DFT results

r2SCAN meta-GGA run on PtAl2 [Fm-3m], C1 (fluorite) structure, hydrostatic pressure held at 8 GPa, pulled along [111] with the remaining stresses relaxed to that hydrostatic state, stress and strain zeroed after pressurization (remark: past the first instability in r2SCAN) finished: H(ε = 37.5%) − H(ε = 0) in tension = 525.2 meV atom⁻¹